| crystal | symmetry | case | method | result | lab value |
|---|---|---|---|---|---|
| ordered CaZnS<sub>1.5</sub>Se<sub>0.5</sub> | Pm, No. 6 | - | DFT-r2SCAN | density 3.266 g/cm3; average nearest-neighbour interatomic distance 2.445 angstrom; cell parameter a 5.928 angstrom; unit-cell edge length b 4.256 angstrom; length of lattice vector c 7.780 angstrom; β (conventional cell) 90.91 ° | - |
| IrSc<sub>2</sub> | I4/mmm, No. 139 | - | DFT-r2SCAN | density 7.765 g/cm3; average nearest-neighbour interatomic distance 2.766 angstrom; cell parameter a 3.120 angstrom; length of lattice vector c 12.39 angstrom; average of the 14 shortest interatomic distances from the Sc site 3.267 angstrom | - |
| CrHf<sub>2</sub>N | R-3m, No. 166 | - | DFT-r2SCAN | density 10.94 g/cm3; average nearest-neighbour interatomic distance 2.434 angstrom; cell parameter a 3.170 angstrom; length of lattice vector c 22.14 angstrom; average of the 3 shortest interatomic distances from the Hf site 2.241 angstrom | - |
| Mg6S3OSe2 | P1 | - | DFT-HSE06 | density 2.685 g/cm3; average nearest-neighbour interatomic distance 2.276 angstrom; cell parameter a 6.760 angstrom; unit-cell edge length b 6.768 angstrom; length of lattice vector c 6.829 angstrom; mean nearest-neighbour (NN) distance of sulfur for a coordination number of 4 2.449 angstrom | - |
| V6RhNi | Pm-3 | - | DFT-r2SCAN | density 7.503 g/cm3; average nearest-neighbour interatomic distance 2.392 angstrom; cell parameter a 4.694 angstrom; average of the 12 shortest interatomic distances from the Rh site 2.631 angstrom | - |
| ScTlF<sub>6</sub> | R-3, No. 148 | +3.6% axial strain in the [0001] direction | DFT-r2SCAN | density 5.014 g/cm3; average nearest-neighbour interatomic distance 2.041 angstrom; shortest bond length from F to its first coordination sphere 2.022 angstrom; largest F–ligand distance in the first coordination shell 2.169 angstrom | - |
| FrK3F4 | Cmmm | - | DFT-HSE06 | density 3.904 g/cm3; average nearest-neighbour interatomic distance 2.743 angstrom; cell parameter a 7.956 angstrom; unit-cell edge length b 11.22 angstrom; length of lattice vector c 3.966 angstrom; average of the 6 shortest interatomic distances from the F site 2.811 angstrom | - |
| Ge<sub>3</sub>As<sub>4</sub> | P6<sub>3</sub>/m, No. 176 | - | DFT-r2SCAN | density 4.554 g/cm3; average nearest-neighbour interatomic distance 2.468 angstrom; cell parameter a 10.38 angstrom; length of lattice vector c 4.043 angstrom; average of the 3 shortest interatomic distances from the As site 2.479 angstrom | - |
| Al<sub>4</sub>Au<sub>3</sub>Ag | I4mm, No. 107 | - | DFT-r2SCAN | density 10.07 g/cm3; average nearest-neighbour interatomic distance 2.602 angstrom; cell parameter a 5.004 angstrom; length of lattice vector c 10.63 angstrom; mean nearest-neighbour (NN) distance of gold for a coordination number of 6 2.673 angstrom; mean nearest-neighbour (NN) distance of silver for a coordination number of 6 2.696 angstrom | - |
| AlScTe<sub>3</sub> | P2<sub>1</sub>/m, No. 11 | - | DFT-r2SCAN | density 4.531 g/cm3; average nearest-neighbour interatomic distance 2.704 angstrom; cell parameter a 7.680 angstrom; unit-cell edge length b 4.114 angstrom; length of lattice vector c 10.55 angstrom; β (conventional cell) 90.03 ° | - |
| Ga<sub>2</sub>InGe | Pmmm, No. 47 | - | DFT-r2SCAN | density 6.537 g/cm3; average nearest-neighbour interatomic distance 2.852 angstrom; cell parameter a 2.950 angstrom; unit-cell edge length b 3.597 angstrom; length of lattice vector c 7.826 angstrom; average of the 12 shortest interatomic distances from the Ge site 2.978 angstrom | - |
| Bi<sub>3</sub>SbO<sub>2</sub>Te<sub>4</sub> | Cm, No. 8 | - | DFT-r2SCAN | density 7.216 g/cm3; average nearest-neighbour interatomic distance 2.517 angstrom; cell parameter a 16.57 angstrom; unit-cell edge length b 4.204 angstrom; length of lattice vector c 8.532 angstrom; β (conventional cell) 90.64 ° | - |
| Cu | Fm-3m | - | DFT-PBEsol | density 9.290 g/cm3; average nearest-neighbour interatomic distance 2.523 angstrom; cell parameter a 3.568 angstrom; average of the 12 shortest interatomic distances from the Cu site 2.523 angstrom | density 8.94 g/cm³ (fcc), a = 3.61 Å (cubic) |
| V<sub>2</sub>TiSb | Ama2, No. 40 | - | DFT-r2SCAN | density 7.194 g/cm3; average nearest-neighbour interatomic distance 2.562 angstrom; cell parameter a 5.022 angstrom; unit-cell edge length b 7.049 angstrom; length of lattice vector c 7.081 angstrom; average of the 14 shortest interatomic distances from the V site 2.906 angstrom | - |
| YAsO<sub>3</sub> | R3m, No. 160 | - | DFT-r2SCAN | density 4.047 g/cm3; average nearest-neighbour interatomic distance 1.875 angstrom; cell parameter a 6.092 angstrom; length of lattice vector c 8.114 angstrom; average of the 6 shortest interatomic distances from the As site 2.545 angstrom | - |
| AlGaSrTe<sub>2</sub>S<sub>2</sub> | Pnc2, No. 30 | - | DFT-r2SCAN | density 4.108 g/cm3; average nearest-neighbour interatomic distance 2.502 angstrom; cell parameter a 6.282 angstrom; unit-cell edge length b 8.222 angstrom; length of lattice vector c 7.884 angstrom; mean nearest-neighbour (NN) distance of tellurium for a coordination number of 2 2.619 angstrom | - |